Calculated properties

Compound; System; Theory; Remark; Adsorption energy E_ads before reaction (negative = exothermic) [eV]; Product energy minus the sum of the isolated reactant energies [eV]
(2×1)-reconstructed Si(100) surface with each dimer atom capped by a single F; "etch step (*Si)2(*SiF)SnF + HF(g) → (*Si)(*SiF)SnF2 + *SiH (HF breaking the Sn-Si back bond; Sn in place of the reacting Si atom), simulation box with 1.18 nm² in-plane area"; RPBE//r2SCAN+rVV10; not checked against measurements; -0.19; 0.48